First-principles data

## the reaction AlCl* → Al* + Cl* on Al/Cu-terminated θ-CuAl2(101)
r2SCAN+rVV10//rev-vdW-DF2 results
remark: the same calculation in rev-vdW-DF2 missed its lab check
activation energy from the adsorbed reactant: 0.49 eV
TS energy vs. gas-phase reactant: -1.91 eV

## HfO2 in the tetragonal P42/nmc structure with Gd replacing 12.5% of the cations, charge-balanced by vacancies on 3.12% of the O sites, clamped to the polar phase's (001) plane at 0% biaxial strain, in its own lowest orientation, one quasi-random Hf28Gd4O62 cell
r2SCAN+rVV10 results
remark: this method missed its lab check; the tetragonal cell is distorted, and is tetragonal only on average
ΔE relative to the polar Pca2_1 film: 3.5 meV per formula unit

## antipolar Hf0.5Zr0.5O2 (Pbca, No. 61) with 3.12% N occupancy of the anion positions and 1.56% of the O positions unoccupied to compensate, clamped to the polar phase's (001) plane at -2% biaxial strain, in its own lowest orientation, one quasi-random Hf16Zr16O61N2 cell
DFT-r2SCAN results
remark: not checked against measurements
ΔE relative to the polar Pca2_1 film: -41.1 meV per formula unit

## amorphous SiO2 with 4.1 F/nm², etch step (*O)3SiF + Cl2(g) → (*O)2SiClF + *OCl (Cl2 breaking the Si-O back bond), at a site where one Si atom starts bonded to F at 1.56, O at 1.61, O at 1.62, O at 1.63 Å, 1.45 nm² cell
rev-vdW-DF2//r2SCAN+rVV10 results
remark: not checked against measurements; one patch of a glass that a learned potential made; one site of one small amorphous model; the surface is metastable, as it has a lower form
binding energy of the reactant on the surface before reaction (negative if bound): -0.30 eV
E(product) − E(separated reactants): 0.25 eV
reaction energy from the separated reactants to the product, at the best site found: 0.07 eV

## α-GaN, defect pair of a native N interstitial and a Fe-on-Ga substitution, charge -1, spin 3/2, about Cs symmetry, nucleus: Ga with 5 N at 1.92 to 2.03 Å, 3.17 Å from the atom with the most spin
DD-PBE0 on HSE06 geometries results
⁶⁹Ga nuclear quadrupole coupling eQV_zz/h: 28.7 MHz
Voronoi spin population of the atom: 0.004 electrons

## amorphous mixed oxide of indium, gallium and zinc in the atomic proportions 3:2:1, O atom (bonded to 1 In and 2 Ga at 1.85 to 2.27 Å), defect-free, quenched sample 7
LAK on r2SCAN geometries results
remark: such values missed their lab check; a learned potential made the glass
¹⁷O quadrupole coupling C_Q (eQV_zz/h): 2.71 MHz

## amorphous In-Ga-Zn oxide (In:Ga:Zn = 1:2:1), O atom (bonded to 2 Ga and 1 Zn; 3.90 Å from the defect) at an O vacancy (charge +2; the missing O was bonded to 2 In, 1 Ga and 1 Zn; nearest metals Ga at 2.1 Å, In at 2.3 Å, Zn at 2.6 Å, In at 3.1 Å and Zn at 3.3 Å)
DFT-r2SCAN results
remark: such values missed their lab check; a learned potential made the glass
¹⁷O quadrupole coupling C_Q (eQV_zz/h): 5.81 MHz
asymmetry η_Q of the quadrupole coupling tensor: 0.27

## polar orthorhombic (Pca21) Hf0.5Zr0.5O2 with Sr on 3.12% of the cation sites and compensating vacancies on 1.56% of the O sites, (111) film at +3% biaxial strain, one quasi-random Zr16Hf15SrO63 cell, uniform polarization reversal with oxygen crossing the cation planes, through Pbcm
r2SCAN+rVV10 results
volume per cation site at the transition state: 34.40 Å3
calculated E_gap (at the transition state): 3.90 eV

## extra O atom at an interstitial site in an Ru(0001)/a-Al2O3/Ru(0001) sandwich, 3.6 Å from the electrode's outer plane at interface 1, in the amorphous Al2O3, 10.5×10¹³ per cm²
DFT-r2SCAN results
remark: one site in one model; the defect moves or rebonds away from this site; includes a wider rearrangement of the stack; only its sign was checked against measurements
electron Schottky barrier shift (positive if the effective work function rises): -0.30 eV

## amorphous mixed oxide of indium, gallium and zinc in the atomic proportions 1:3:6, Zn atom (bonded to 4 O; to 5 O without the defect; 3.28 Å from the defect) at interstitial H (charge -1; as H on metal; nearest metals Zn at 1.6 Å, Zn at 1.7 Å, Zn at 2.8 Å, Zn at 2.8 Å and Ga at 2.9 Å)
DFT-r2SCAN results
remark: not checked against measurements; a learned potential made the glass; usually not the lowest form at this charge; includes a lasting rearrangement of the glass; without the cell's charged background, about 0.2 eV higher per unit of positive charge; with the core hole its sign may differ
initial-state Zn 1s core-level shift (CLS) from the mean Zn binding energy in the defect-free film: 0.12 eV
Zn 1s binding energy shift without final-state effects, relative to the same atom in the absence of the defect: -0.08 eV

## gas-phase protolysis Rh(acac)(cod) + (CH3)2NNH2 → Rh(CH3N(CH3)NH)(cod) + Hacac, Hacac: acetylacetone (enol), acac: acetylacetonate, cod: 1,5-cyclooctadiene
transition-state theory with Eckart tunneling on r2SCAN-D4//ωB97X-D3(BJ) results
remark: the same calculation in ωB97M-V missed its lab check on rates
decadic logarithm of the reaction rate constant in cm³ per molecule per second at 100 °C in the high-pressure limit: -26.2
decadic logarithm of the reaction rate constant in cm³ per molecule per second at 200 °C in the high-pressure limit: -24.1
decadic logarithm of the reaction rate constant in cm³ per molecule per second at 300 °C in the high-pressure limit: -22.7
decadic logarithm of the reaction rate constant in cm³ per molecule per second at 400 °C in the high-pressure limit: -21.6

## bixbyite In2O3 (space group Ia-3), C on O's site next to Ti on In's site, charge +1, C1 symmetry
HSE06 at r2SCAN's lattice results
C-O bond distance at the defect site: 1.487 Å

## orthorhombic (Pca2_1) Hf0.5Zr0.5O2(001) ferroelectric capacitor with Ti-terminated TiN(111) electrodes at zero bias, 8 cation planes thick, ordered alloy, rock-salt TiN strained to fit the film, abrupt single-domain model, polarization counted from cubic fluorite, with W in place of all the outermost cations and 1 O added for each outermost cation at its top interface, at the top electrode
spin-polarized r2SCAN+rVV10 on geometries relaxed without spin results
remark: the same calculation in r2SCAN+rVV10 missed its lab check; sensitive to spin; includes any change in the interface's bonding
switching-induced shift of the electron injection barrier (P away from minus toward the electrode): -0.11 eV

## tetragonal (P42/nmc) ZrO2 with Ge on 6.25% of the cation sites and Sn on 6.25% of the cation sites, stress-free, one quasi-random Zr28Ge2Sn2O64 cell
r2SCAN+rVV10 results
effective number of nearest neighbors of O: 3.0
mean bond length around O: 2.099 Å

## normal As-As bond close to the interface between Al2O3 and the As-terminated In0.5Ga0.5As(001) surface, 1.2 Å into the In0.5Ga0.5As from interface 1, the upper As-terminated (001) face of In0.5Ga0.5As against Al2O3, total charge 0, reaction: among the atoms of As-As + NH3, a step that breaks As-Al, O-Al and N-H and forms As-H
HISS results
remark: one path at one site in one model; a more direct path may be much lower; the products have a lower arrangement; not checked against measurements
reverse barrier: 1.10 eV

## solid Cr(C12H20N)2 (C12H20N has SMILES CC(C)(C)c1ccc(C(C)(C)C)[n-]1), molecular crystal, space group P-421c, 4 formula units per primitive cell
rev-vdW-DF2 results
mean Cr–N bond distance: 2.185 Å
mean Cr–C bond distance: 2.136 Å
minimum intermolecular C–H distance: 2.74 Å
smallest intermolecular H–H separation: 2.21 Å
smallest intermolecular C–C separation: 3.53 Å

## bare (010) surface of NiSi (space group Pnma, b < a and b < c), N atom (bonded to 2 H and C, and to Si of the surface) of intact adsorbed MeNH2, coverage 0.89 per nm²
r2SCAN ΔSCF on r2SCAN+rVV10 geometries results
remark: not checked against measurements; the thin slab distorts; the surface is metastable, as it has a lower form
core-level N 1s binding-energy shift (relative to N bonded to 2 H and C in gaseous MeNH2, after adding the adsorbate-free surface's work function): 0.68 eV
initial-state part of the N 1s shift (relative to N bonded to 2 H and C in gaseous MeNH2, after adding the adsorbate-free surface's work function): 3.94 eV
final-state (screening) part of the N 1s shift (relative to N bonded to 2 H and C in gaseous MeNH2, after adding the adsorbate-free surface's work function): -3.26 eV

## activated complex through which SiHF3 and AlH3 exchange ligands in the gas phase to form SiH2F2 and AlH2F, singlet path
ωB97X-D3(BJ) results
absolute frequency of the imaginary mode: 100 cm-1
length of the additional Si-Al bond between the two reactants: 2.73 Å
Mayer bond index of the additional Si–Al bond joining the two reactants: 0.20
net Hirshfeld charge on the first reactant moiety: -0.08 e

## amorphous InGaZnO4 with a low mass density of 5.24 g cm⁻³, O atom (bonded to 1 Ga and 2 Zn; 3.21 Å from the defect) at interstitial H (charge +1; as a hydroxyl; nearest metals Ga at 2.4 Å, In at 2.6 Å, Zn at 2.7 Å, Ga at 2.9 Å and Zn at 3.4 Å)
DFT-r2SCAN results
remark: such values missed their lab check; a learned potential made the glass
¹⁷O quadrupole coupling C_Q (eQV_zz/h): 4.66 MHz
asymmetry η_Q of the quadrupole coupling tensor: 0.41

## SnSSe (Se-Sn-S from the bottom) on GaSe bilayer with the GaSe layer on AbbA and the SnSSe layer on AcB sites, sites lettered from the bottom, anions in capitals, strained to a common lattice
rev-vdW-DF2 results
remark: not checked against measurements; sensitive to the choice of valence shells
E − E(AbbA BaC): 71.77 meV per unit cell
spacing of the atomic planes bounding the van der Waals gap: 3.817 Å

## amorphous mixed oxide of indium, gallium and zinc in the atomic proportions 10:1:1, O atom (neighbours In at 2.05 Å (which has 5 O), In at 2.11 Å (5 O), In at 2.12 Å (6 O)), defect-free, quenched sample 7, 1 eV broadening, energy scale calibrated to ZnO's measured peak
r2SCAN with a full core hole results
remark: such values missed their lab check; a learned potential made the glass
O K-edge absorption onset at a cross section of 0.25 Mb: 530.75 eV
normalized first moment of the O K-edge XAS spectrum over 528–548 eV: 538.23 eV
O K-edge XANES peak energy (peak 1 of 3): 533.8 eV
O K-edge XAS peak position (peak 2 of 3): 539.1 eV
energy of the 3rd of 3 absorption maxima at the oxygen K edge: 543.5 eV

## amorphous ternary oxide containing gallium and zinc in a mole ratio of 2 to 1, O atom (bonded to 3 Ga; 3.03 Å from the defect) at interstitial H (charge -1; as a hydroxyl; nearest metals Ga at 2.4 Å, Ga at 2.5 Å, Ga at 2.6 Å, Ga at 2.8 Å and Zn at 3.0 Å)
DFT-r2SCAN results
remark: not checked against measurements; a learned potential made the glass; metals trap two of the electrons; includes a lasting rearrangement of the glass; without the cell's charged background, about 0.2 eV higher per unit of positive charge; with the core hole its sign may differ
initial-state O 1s core-level shift (CLS) from the mean O binding energy in the defect-free film: 0.69 eV
O 1s binding energy shift without final-state effects, relative to the same atom in the absence of the defect: -0.13 eV

## a single Zn adatom at a close-packed step of Ir(100)
transition-state theory on PBEsol with r2SCAN+rVV10's prefactor results
remark: the same calculation in r2SCAN+rVV10 missed its lab check on barriers
single-path rate of adatom descent at the step via the hopping mechanism at 25 °C: 0.00081 s⁻¹
single-path rate of adatom descent at the step via the hopping mechanism at 100 °C: 1.2 s⁻¹
single-path rate of adatom descent at the step via the hopping mechanism at 250 °C: 4900 s⁻¹
single-path rate of adatom descent at the step via the hopping mechanism at 400 °C: 500000 s⁻¹

## bare β-Ga2O3(010), band of the C-H stretch of CH3 bonded to Si (mixed with the antisymmetric C-H stretch of CH3 bonded to N; one mode per cell) at the reacting site after the step SiMe3(NMe2) → SiMe3* + NMe2*, 1.4 nm² cell
rev-vdW-DF2 results
remark: not checked against measurements; the product may have lower forms
out-of-plane IR intensity per cell: 0.0 km/mol

## surface reaction Si3H8_ads → SiH3SiH2SiH2_ads + H_ads on Ti5Si3(0001), Si/Ti termination
harmonic transition-state theory on rev-vdW-DF2 results
remark: this method missed its lab check on barriers; the program warned about an electronic state; it probably has a faster way to split
log10(k_f/s⁻¹) at 200 °C: 9.9
log10(k_f/s⁻¹) at 300 °C: 10.3
log10(k_f/s⁻¹) at 400 °C: 10.6
log10 of the reactive sticking coefficient at 300 °C: 0.0

## As dangling bond with three Ga back bonds close to the interface of HfO2 on (110) GaAs, 1.2 Å into the GaAs from interface 2, the lower (110) face of GaAs against HfO2, total charge 0, reaction: As• + NH3 → As-NH2 + H
r2SCAN+rVV10 + transition-state theory with a kT/h prefactor results
remark: one path at one site in one model; the released atom ends up bonded, not free; more than one step, with one saddle converged; not checked against measurements
log10 of the zero-point-energy-corrected forward reaction frequency in Hz (s⁻¹) at 125 °C: -13.7
log10 of the zero-point-energy-corrected forward reaction frequency in Hz (s⁻¹) at 400 °C: -2.6

## bare a-Al2O3 surface, C atom (bonded to 2 H, C and Zn) of intact adsorbed ZnEt2, coverage 0.90 per nm²
r2SCAN ΔSCF on r2SCAN+rVV10 geometries results
remark: its lab check passed, but had no case like this; one small patch, and a learned potential made the glass; at best metastable, as a reacted form is lower; a bond of the surface opens
C 1s BE (vs. E_vac of the adsorbate-free surface, one-point calibration to experiment): 288.95 eV

## amorphous mixed oxide of indium, gallium and zinc in the atomic proportions 1:4:1, O atom (bonded to 3 Ga; 2.83 Å from the defect) at interstitial H (charge -1; as H on metal; nearest metals Ga at 1.6 Å, Ga at 2.1 Å, In at 3.1 Å, Ga at 3.3 Å and Ga at 3.4 Å)
HSE06 on r2SCAN geometries results
remark: such values missed their lab check; a learned potential made the glass; usually not the lowest form at this charge; includes a lasting rearrangement of the glass
¹⁷O quadrupole coupling C_Q (eQV_zz/h): 4.99 MHz

## Pca2_1 ZrO2:(Y,Gd) with 3.12% Y and 3.12% Gd on the cation sublattice and 1.56% charge-compensating V_O on the O sublattice, stress-free, one quasi-random Zr30YGdO63 cell
r2SCAN+rVV10 results
mass per unit volume: 6.040 g/cc
effective polar-mode frequency: 298 cm-1

## InAl3As4 (space group P-43m), Br on As's site, an ordered alloy
DFT-HSE06 results
max. stable charge state q: 2 e
q_min (lowest stable charge state): 0.00 e

## 2H-AlN, P-on-N substitution, net spin 1 μB at charge +1 and 0 μB at charge 0
DD-r2SCAN results
generalized coordinate change ΔQ, charge states +1/0: 1.55 amu^½ Å
maximum atomic displacement between charge states +1 and 0: 0.23 Å

## HfO2, hafnium recoil atom, monoclinic baddeleyite structure, axes a < b < c, β = 99°, bonded to 7 O, 192-atom cell at 0 K, kicked along [-0.6 -0.44 1], 25° from pointing at a bonded neighbour, on a line that passes 0.9 Å from the O atom 2.0 Å ahead
r2SCAN molecular dynamics results
maximum excursion d_max of the primary knock-on atom (PKA) following a recoil of 11.9 eV: 1.24 Å
maximum excursion d_max of the primary knock-on atom (PKA) following a recoil of 14.3 eV: 1.38 Å
maximum excursion d_max of the primary knock-on atom (PKA) following a recoil of 15.7 eV: 1.46 Å
maximum excursion d_max of the primary knock-on atom (PKA) following a recoil of 20.6 eV: 1.74 Å
maximum excursion d_max of the primary knock-on atom (PKA) following a recoil of 24.8 eV: 1.98 Å
maximum excursion d_max of the primary knock-on atom (PKA) following a recoil of 29.7 eV: 2.23 Å